First-principles data

Calculations on the reaction O-H* + GaCl3 → O-GaCl2* + HCl at a full inhibitor layer of aniline (bound by aniline + OH* → C6H6N* + H2O; 4.2 per nm²) on amorphous HfO2 with 6.7 OH/nm² (1.19 nm² slab cell, gas phase at 10 Pa) with transition-state theory on r2SCAN+rVV10 (remark: not checked against measurements; one patch of a glass that a learned potential made; with estimated vibrations) yield a log10(r_net / s⁻¹) per site at 150 °C, competing reactions neglected of -6.7, a log10(r_net / s⁻¹) per site at 250 °C, competing reactions neglected of -5.6 and a log10(r_net / s⁻¹) per site at 350 °C, competing reactions neglected of -4.8.

Calculations on the reaction SiH3(NSi2H6) → SiH3* + NSi2H6* at a full inhibitor layer of butanethiol (bound by BuSH → C4H9S* + ½ H2; 5.6 per nm²) on clean (100)-oriented TiN surface (1.78 nm² slab cell, gas phase at 10 Pa) with transition-state theory on r2SCAN+rVV10 (remark: not checked against measurements; from a constrained structure, not a true saddle; the final products' energy is unknown; the inhibitors move aside, over an unknown barrier; the reference layer relaxed to a lower form; with estimated vibrations) yield a log10(r_net / s⁻¹) per site at 150 °C, competing reactions neglected of -55.3, a log10(r_net / s⁻¹) per site at 250 °C, competing reactions neglected of -45.4 and a log10(r_net / s⁻¹) per site at 350 °C, competing reactions neglected of -38.7.